monoclinic ordered Hf0.5Ti0.5Se0.5S2.5 in Pm by r2SCAN+rVV10 → effective electron mass mn* in the direction of lowest mass 0.10 m0, effective electron mass mn* in the direction of largest mass 34.45 m0, electron effective mass for density of states calculations 2.16 m0, CB to CB+1 separation ΔE at the CBM k-point 0.33 eV, smallest splitting between the lowest and next conduction bands near the conduction band minimum 0.21 eV, energy of the lowest opposite-spin conduction state above the conduction band minimum 0.00 eV
orthorhombic Th2PON in Amm2 by r²SCAN → effective electron mass mn* in the direction of lowest mass 0.25 m0, effective electron mass mn* in the direction of largest mass 1.95 m0, electron effective mass for density of states calculations 0.70 m0, CB to CB+1 separation ΔE at the CBM k-point 0.84 eV, smallest splitting between the lowest and next conduction bands near the conduction band minimum 0.59 eV, hole effective mass in the lightest direction 0.24 m0